Computed values

## VSi<sub>2</sub> (vanadium disilicide) (space group P6<sub>2</sub>22), Br<sub>i</sub> migration, at rest Br takes a site of Si and pushes that atom out
PBEsol on rescaled r2SCAN geometries results
remark: not checked against measurements; the lowest interstitial has a host atom off its site, which may take a high barrier to reach; in the undisturbed crystal it would dissolve less, bind to vacancies much more strongly and perhaps move faster; the small cell strains the saddle, raising its energy
migration energy for three-dimensional diffusion excluding zero-point energy: 1.61 eV
migration energy E<sub>m</sub> for three-dimensional diffusion including r2SCAN ZPE: 1.61 eV

## RuAl (ruthenium aluminide) (space group Pm-3m), Br<sub>i</sub> migration
PBEsol on rescaled r2SCAN geometries results
remark: not checked against measurements; the small cell strains the interstitial, raising its energy; the small cell strains the saddle, raising its energy
migration energy for three-dimensional diffusion excluding zero-point energy: 1.03 eV
migration energy E<sub>m</sub> for three-dimensional diffusion including r2SCAN ZPE: 1.01 eV